1. monoclinic MnVP$_{2}$O$_{7}$ in C2: r2SCAN+U paramagnetic Curie–Weiss temperature -44 K
2. CsNiI3 in P63/mmc: r2SCAN+U+rVV10 paramagnetic Curie–Weiss temperature -63 K; vs lab value: Curie-Weiss temperature -250 K (Curie-Weiss fit above 190 K, magnetic susceptibility)
3. tetragonal Ti$_{8}$In in I4/mmm: r²SCAN (remark: With all its spins parallel, the crystal lies 1.8 meV per spin above this order in r2SCAN, which is far less than in the model. So its spins don't follow the model, and none of these values can be relied on) paramagnetic Curie–Weiss temperature -69 K
4. monoclinic BaSrCoO$_{4}$ in P2$_{1}$/m: r2SCAN+U paramagnetic Curie–Weiss temperature -45 K
5. orthorhombic RbGdMnS$_{3}$ in Cmcm: r²SCAN paramagnetic Curie–Weiss temperature -203 K
6. tetragonal CaZrFe$_{4}$Si$_{4}$ in P4/mmm: r²SCAN paramagnetic Curie–Weiss temperature 1490 K
7. cubic Cs$_{2}$NaMoF$_{6}$ in Fm$\bar{3}$m: r2SCAN+U paramagnetic Curie–Weiss temperature -1.3 K
8. monoclinic CsMnF$_{4}$·2H$_{2}$O in C2/c: r2SCAN+U paramagnetic Curie–Weiss temperature 0.15 K; vs lab value: CsMnF4(H2O)2 (phase not stated): Curie-Weiss temperature -2.3 K (Curie-Weiss fit from 8 K to room temperature)
9. monoclinic Rb$_{2}$Gd$_{4}$Ag$_{4}$S$_{9}$ in C2/m: r²SCAN paramagnetic Curie–Weiss temperature -14 K
10. Ba2CrTaO6 in Fm-3m: r2SCAN+U paramagnetic Curie–Weiss temperature -112 K
11. Fe3Te3O9(TeO3) in P21/c: r²SCAN paramagnetic Curie–Weiss temperature -264 K
12. RbMnHP3O10 in C2: r2SCAN+U paramagnetic Curie–Weiss temperature 19 K
13. KFeP2O7 in P21/c: r2SCAN+U paramagnetic Curie–Weiss temperature -56 K
14. hexagonal Sc$_{6}$RuAs$_{2}$ in P$\bar{6}$2m: r²SCAN paramagnetic Curie–Weiss temperature 76 K
15. Ti2NbAuN in P4/mmm: r²SCAN paramagnetic Curie–Weiss temperature 175 K
16. monoclinic SrCuCrTe$_{3}$ in P2$_{1}$/m: r2SCAN+rVV10 paramagnetic Curie–Weiss temperature 290 K